AcNRh (space group P4_2/mmc), element: H | r²SCAN | average H binding energy at interstitial sites: 0.34 eV per atom | volume increase of the H-filled structure relative to the unfilled host: 1.0 % | moles of H atoms taken up per mole of host formula units: 0.5 | decomposition energy after filling with hydrogen (negative if stable): -66 meV/atom | volume increase per H atom: 1.2 Å3
Au2InLa2 (space group P4/mbm), element: H | r²SCAN | average H binding energy at interstitial sites: 0.17 eV per atom | volume increase of the H-filled structure relative to the unfilled host: 5.3 % | moles of H atoms taken up per mole of host formula units: 2 | decomposition energy after filling with hydrogen (negative if stable): 88 meV/atom | magnitude of the volume change per added H atom: 3.5 Å3